Simulation summary

Si(110) surface with all other sites capped by H, band of the umbrella of GeH3 bonded to Si (one mode per cell) at the reacting site after the step GeH4(g) → GeH3* + H* (at two bonded surface atoms (bare Si and bare Si)), simulation cell of 1.3 nm² | PBEsol (remark: the product may have lower forms) | harmonic frequency 739 cm⁻¹
low quartz (SiO₂), B_Si–Liᵢ, charge 0, C1 but nearly C2 symmetry, local vibrational mode: the 2nd highest of 4, mostly of atoms other than the defect's B, in a phonon gap | PBEsol at r²SCAN's lattice (remark: its lab check passed, but had no case like this) | harmonic vibrational frequency 947 cm⁻¹